DFT results

a free-standing (-101) film of 8 cation layers cut from monoclinic (P21/c) ZrO2, 1×2 cell, bare; r2SCAN+rVV10 (remark: this method missed its lab check); percentage change from bulk in the separation of cation layers 1 and 2 (labelled from the surface inwards, mean of upper and lower faces) -12.3 %; percentage change from bulk in the separation of cation layers 2 and 3 (labelled from the surface inwards, mean of upper and lower faces) -5.8 %; percentage change from bulk in the separation of cation layers 3 and 4 (labelled from the surface inwards, mean of upper and lower faces) 1.3 %; percentage change from bulk in the separation of cation layers 4 and 5 (labelled from the surface inwards, mean of upper and lower faces) -3.5 %
vacuum-separated HfO$_2$ ($\bar{1}$01) slab containing 8 cation layers and constructed from the monoclinic structure (space group P21/c), with 1 × (O replaced by 2 Cl) on each face per 35 Å² cell; r2SCAN+rVV10 (remark: not checked against measurements); percentage change from bulk in the separation of cation layers 1 and 2 (labelled from the surface inwards, mean of upper and lower faces) -5.2 %; percentage change from bulk in the separation of cation layers 2 and 3 (labelled from the surface inwards, mean of upper and lower faces) 4.0 %; percentage change from bulk in the separation of cation layers 3 and 4 (labelled from the surface inwards, mean of upper and lower faces) 0.0 %; percentage change from bulk in the separation of cation layers 4 and 5 (labelled from the surface inwards, mean of upper and lower faces) 0.2 %
freestanding (011)-oriented antipolar Pbca Hf$_{0.5}$Zr$_{0.5}$O$_2$ thin film with a thickness of 7 cation layers, indexed on a 10.0 × 5.2 × 5.1 Å cell, Hf and Zr in alternate planes, bare; r2SCAN+rVV10 (remark: this method missed its lab check); relative change in interlayer spacing from the bulk value for cation layers 1 and 2 (layer 1 at the face with the higher vacuum level) -10.6 %; relative change in interlayer spacing from the bulk value for cation layers 2 and 3 (layer 1 at the face with the higher vacuum level) 3.3 %; relative change in interlayer spacing from the bulk value for cation layers 3 and 4 (layer 1 at the face with the higher vacuum level) 0.2 %; relative change in interlayer spacing from the bulk value for cation layers 4 and 5 (layer 1 at the face with the higher vacuum level) -0.2 %; relative change in interlayer spacing from the bulk value for cation layers 5 and 6 (layer 1 at the face with the higher vacuum level) 2.9 %; relative change in interlayer spacing from the bulk value for cation layers 6 and 7 (layer 1 at the face with the higher vacuum level) -10.1 %